Calculated properties

Compound & Symmetry & Theory & Result \\
\hline
triclinic RbAmI6 & P-1 & r2SCAN+rVV10 & μ0M 0.21 T \\
triclinic V2O3F3 & P1 & r2SCAN+U & μ0M 0.12 T \\
orthorhombic Ni5RhCu2 & Immm & r²SCAN & μ0M 0.51 T; Fermi-level spin polarization -63 % \\
trigonal Cr4TiTe8 & P-3m1 & r2SCAN+rVV10 & μ0M 0.41 T; Fermi-level spin polarization 33 % \\
MnFeBr4 & C2/m & r2SCAN+U+rVV10 & μ0M 0.074 T \\
rhombohedral MnCr3Se8 & R-3m & r2SCAN+rVV10 & μ0M 0.46 T; Fermi-level spin polarization 52 % \\
orthorhombic Pt2MnSi & Cmcm & r²SCAN & μ0M 0.82 T; Fermi-level spin polarization 25 % \\
tetragonal Ca5Sn3H & I4/mcm & r²SCAN & μ0M 0.028 T; Fermi-level spin polarization -17 % \\
monoclinic Cs3ScU2Se6 & C2/m & r2SCAN+rVV10 & μ0M 0.18 T; Fermi-level spin polarization 100 % \\
Ni5Ir4 & I4/mmm & r²SCAN & μ0M 0.43 T; Fermi-level spin polarization -10 % \\
monoclinic La12Ru2Pt5 & C2/m & r²SCAN & μ0M 0.012 T; Fermi-level spin polarization 11 % \\
K2CdCrCl6 & P21/c & r2SCAN+U+rVV10 & μ0M 0.19 T \\
Na2LiCrF6 & P21/c & r2SCAN+U & μ0M 0.32 T \\
rhombohedral Ag2BiTeO6 & R-3 & r²SCAN & μ0M 0.062 T; Fermi-level spin polarization -14 % \\
orthorhombic V4Mn3Fe & Pmmm & r²SCAN & μ0M 0.16 T; Fermi-level spin polarization 5 % \\
orthorhombic BaNiNpSe3 & Cmcm & r2SCAN+rVV10 & μ0M 0.23 T; Fermi-level spin polarization 100 % \\
tetragonal Mn3Pd4Al & I4/mmm & r²SCAN & μ0M 0.45 T; Fermi-level spin polarization 29 % \\
trigonal ZnSnVF6 & P-31c & r2SCAN+U & μ0M 0.27 T \\
CsKVCl6 & Cm & r2SCAN+U+rVV10 & μ0M 0.048 T \\
tetragonal ScCo2P2 & P4/nmm & r²SCAN & μ0M 0.093 T; Fermi-level spin polarization 1 % \\
trigonal CsKReF6 & P-31c & r²SCAN & μ0M 0.17 T \\
orthorhombic Co3O5F & Pmn21 & r2SCAN+U & μ0M 0.30 T; Fermi-level spin polarization -100 % \\
tetragonal Sr3CaMn2FeO10 & I4mm & r2SCAN+U & μ0M 0.58 T; Fermi-level spin polarization 100 % \\
tetragonal Ca4LaZn5 & P4/mmm & r²SCAN & μ0M 0.011 T; Fermi-level spin polarization 5 % \\
triclinic Rb2CdPu3O12 & P-1 & r2SCAN+U & μ0M 0.071 T \\
Bi3TcO7 & P21 & r²SCAN & μ0M 0.15 T; Fermi-level spin polarization 100 % \\
hexagonal K5V3Br12 & P-62m & r2SCAN+U+rVV10 & μ0M 0.16 T; Fermi-level spin polarization 100 % \\
trigonal Ba3GdFe2O9 & P3m1 & r2SCAN+U & μ0M 0.44 T \\
tetragonal MnCu5Sn2 & P4/mmm & r²SCAN & μ0M 0.39 T; Fermi-level spin polarization -12 % \\
monoclinic VCr3As4 & P2/m & r²SCAN & μ0M 0.048 T; Fermi-level spin polarization -65 % \\
trigonal MgNbTeO6 & P-31c & r²SCAN & μ0M 0.11 T \\
monoclinic K3Tl3CrBr8 & C2/m & r2SCAN+U+rVV10 & μ0M 0.085 T \\